Computed values

compound, system, theory, remark, result
Cr-substituted m-phase HfO2 (P21/c) with a Cr cation fraction of 18.8% and a compensating O-vacancy fraction of 4.69%, "unstressed, disorder represented by a single Hf26Cr6O61 quasirandom cell", HSE06 hybrid DFT, not checked against measurements, one third of the trace of the optical dielectric tensor 4.29
SiF3I_ads → SiF2I_ads + F_ads on silicon-terminated NiSi2(111), -, harmonic transition-state theory on r2SCAN+rVV10//rev-vdW-DF2, "the same calculation in rev-vdW-DF2 missed its lab check on barriers; the path may rise further; only an estimate, as no saddle converged", "lg(k_fwd/s⁻¹) at 200 °C 6.4; lg(k_fwd/s⁻¹) at 300 °C 7.4; lg(k_fwd/s⁻¹) at 400 °C 8.1; log10(k_rev/s⁻¹) at 300 °C, per site at unit coverages 0.5; log10 of the reactive sticking probability at 300 °C -6.0"
amorphous oxide with a metal composition of In:Ga:Zn = 5:1:3, "O atom (bonded to 2 In and 1 Ga; 2.76 Å from the defect) at an O vacancy holding one H (charge +1; as H on metal; the missing O was bonded to 1 Ga and 2 Zn; nearest metals Ga at 1.9 Å, Zn at 2.0 Å, Zn at 2.3 Å, In at 3.0 Å and Ga at 3.4 Å)", LAK on r2SCAN geometries, such values missed their lab check; a learned potential made the glass, nuclear quadrupole coupling constant C_Q of ¹⁷O 4.50 MHz
single Ni atom on freestanding 1T-HfSe2 monolayer with one Se vacancy in the top Se layer, "at the site where it settles coming from above, 47 atoms per repeat unit of the sheet", HSE06+rVV10 on r2SCAN+rVV10 geometries, -, ε_HOMO relative to E_vac on the atom's side -6.21 eV; lowest unoccupied molecular orbital (LUMO) energy with respect to the vacuum on the atom's side of the sheet -4.73 eV
gas-phase reaction [TaBr5]2 → 2 TaBr5, -, a collision-limit estimate on ωB97M(2)//PBE0-D3(BJ), not checked against measurements, "maximum possible log10 k∞ at 200 °C, k∞ in s⁻¹ 11.4; maximum possible log10 k∞ at 300 °C, k∞ in s⁻¹ 12.9"
bare amorphous Al2O3, "bis(ethylcyclopentadienyl)ruthenium adsorbed, 1.11 nm² cell", transition-state theory on HSE06-D3(BJ)//r2SCAN+rVV10, not checked against measurements; includes a rearrangement of the surface; one patch of a glass that a learned potential made, "Ea(molecular desorption, 250 °C) in the Arrhenius rate law 1.64 eV; log10 of the molecular desorption rate constant in s⁻¹ at 150 °C -1.2; log10 of the molecular desorption rate constant in s⁻¹ at 250 °C 2.6; log10 of the molecular desorption rate constant in s⁻¹ at 350 °C 5.1; log10 of the molecular desorption rate constant in s⁻¹ at 450 °C 6.9"
non-polar orthorhombic (Pbcn) HfO2 with Ti on 18.8% of the cation sites, "stress-free, one quasi-random Hf26Ti6O64 cell", r2SCAN+rVV10, -, volume per cation 35.27 Å^3
the gas-phase ligand exchange SiH2Cl2 + AlI3 → SiHCl2I + AlHI2, -, ωB97X-D3(BJ), -, activation entropy at 298 K and 1 bar relative to the separated reactants on the singlet surface -176.1 J/(mol K); zero-point energy of the singlet transition state relative to the separated reactants 1.3 kJ/mol
gas-phase ligand exchange Sn(N(CH3)2)4 + AlH3 → SnH(N(CH3)2)3 + AlH2(N(CH3)2), -, ωB97M-V//ωB97X-D3(BJ), not checked against measurements, molar reaction enthalpy ΔrH at T = 298 K -95.3 kJ/mol; Gibbs free energy of reaction at 100 °C and 1 bar -108.3 kJ/mol; Gibbs free energy of reaction at 200 °C and 1 bar -112.6 kJ/mol; Gibbs free energy of reaction at 300 °C and 1 bar -117.1 kJ/mol; Gibbs free energy of reaction at 400 °C and 1 bar -121.6 kJ/mol
non-crystalline SiO2 with 4.1 surface OH groups per square nanometer, "inhibitor layer of butylamine (bound by BuNH2 + OH* → C4H10N* + H2O), 1.45 nm² supercell", optB88-vdW//r2SCAN+rVV10, r2SCAN+rVV10 missed its lab check on layers' densities and losses; one patch of a glass that a learned potential made; the full layer is unfavourable at 200 °C and 100 Pa; the slab has a lower form; this layer may not form, saturation coverage θ_sat (filled until no sites remain or further molecules gain over 0.6 eV less than the first) 3.4 molecules per nm²
an extra Mg atom in amorphous SiO2 of low density, Fermi level at mid-gap, PBEsol on r2SCAN geometries, not checked against measurements; the glass is a bond-switching model, preferred charge state 2 e
a-Si2N2O, "reaction Si-O + HF → Si-F + H-O of one molecule with one Si-O bond, one representative site, d(Si–O) = 1.61 Å, ∠Si–O–Si = 122°, attacked Si bound to 3 O + 1 N, leaving O to 2 Si", r2SCAN on r2SCAN+rVV10 geometries, not checked against measurements; a learned potential made the glass, ΔE(free molecule + empty glass → pre-reaction complex) -0.22 eV
the aqueous oxidation of the Si-C bond of Si(OH)3-CH2SiH3 (a cluster model of SiC or SiCO) by H2O2 with F⁻, "3 further explicit waters, etchant at 1 mol/L, its parts already together, multistep oxidation", ωB97M-V/SMD//B3LYP-D4, this method missed its lab check, "E_elec(RC) rel. to isolated reactants -55.7 kJ/mol; relative electronic energy of TS1 (Si–O formation and H transfer, separated reactants set to zero) 14.3 kJ/mol; electronic energy of INT (adduct) relative to infinitely separated reactants 9.1 kJ/mol; electronic energy of the second transition state relative to the separated reactants (C-O forms, Si-C breaks, O-O breaks and H transfer) 95.0 kJ/mol; electronic energy of the product complex relative to the isolated reactants -370.2 kJ/mol"
CF2(ads) → CF(ads) + F(ads) on the Co(0001) surface, -, harmonic transition-state theory on RPBE//rev-vdW-DF2, -, "lg(k_fwd/s⁻¹) at 200 °C 10.0; lg(k_fwd/s⁻¹) at 300 °C 10.5; lg(k_fwd/s⁻¹) at 400 °C 10.8; log10(k_rev/s⁻¹) at 300 °C, per site at unit coverages 0.8"
"amorphous WO3 surface bearing 4.1 OH groups per square nanometer, a model of the native oxide on W metal", "reaction O-H* + Hf(MeCp)2Me(OMe) → O-Hf(MeCp)2Me* + MeOH (Hf(MeCp)2Me(OMe) = methoxo(methyl)bis(methylcyclopentadienyl)hafnium), A = 1.46 nm², P = 10 Pa", transition-state theory on rev-vdW-DF2//r2SCAN+rVV10, this method missed its lab check on sticking probabilities; an upper limit; no saddle was found; one patch of a glass that a learned potential made, "base-10 logarithm of the per-site net rate in s⁻¹ at 150 °C, assuming no competing reactions 4.1; base-10 logarithm of the per-site net rate in s⁻¹ at 250 °C, assuming no competing reactions 4.1; base-10 logarithm of the per-site net rate in s⁻¹ at 350 °C, assuming no competing reactions 4.0; base-10 logarithm of the per-site net rate in s⁻¹ at 450 °C, assuming no competing reactions 3.9"
an O vacancy near the interface of amorphous SiO2 on monolayer MoS2, "2.5 Å into the amorphous SiO2 from interface 1, total charge 0, reaction: among the atoms of Si-Si + a free H atom, a step that breaks S-H and Si-Si and forms Si-O and Si-H", r2SCAN+rVV10, "one path at one site in one model; a more direct path may be much lower; may include a change elsewhere in the stack; more than one step, with one saddle converged; not checked against measurements", energy of the transition state relative to the neutral site alone and a free H atom -0.32 eV